Calculated properties

With PET-OMat-S (machine-learned potential), we obtain for Cu2AgTaSe4 (space group P-42m) a V/N of 25.6 A^3/atom.

Calculations on a neutral N vacancy (next to 3 Ge and 1 Si) in Ge3Si3N8 (space group R-3m) (28-atom cell) with r²SCAN yield a calculated widest DOS gap near the Fermi level E$_{F}$ of 1.353 eV and a calculated ε(lowest unoccupied) − ε(highest occupied) of 0.000 eV.

Calculations on the AlBNP(11$\bar{2}$0) surface (space group P3m1, No. 156) (4.8 Å slab) with GGA-PBE yield an E$_{vac}$ − E$_{CBM}$ of 3.97 eV.

Calculations on a Mn-for-Ru substitution in Al$_{4}$NiCoRu$_{2}$ (space group R$\bar{3}$m, No. 166) (site fraction 1/8) with GGA-PBEsol yield an a-axis lattice constant of 4.109 Å, a c-axis lattice parameter of 20.11 Å, an avg. dopant–NN distance (8 neighbors) of 2.480 Å and a per-atom volume change ΔV/V$_{0}$ of -0.666 %.

With optB86b-vdW, we obtain for a sheet of WSSe (space group Cm) (2 layers) (remark: doubtful) an E$_{vac}$ − E$_{CBM}$ of 4.12 eV.

Calculations on a 2D form of MoAsBr (space group R3m, No. 160) (1L) with LDA (remark: doubtful) yield an E$_{vac}$ − E$_{CBM}$ of 5.39 eV.

With RPBE, we obtain for the (100) surface of ZrNiGe2 (space group Pmn21) (3.9 Å film) a work function Φ of 4.27 eV.

With SevenNet-0 (machine-learned potential), we obtain for Ge$_{2}$TiSiN$_{4}$O$_{2}$ (space group P1, No. 1) a bulk modulus B$_{0}$ of 89 GPa.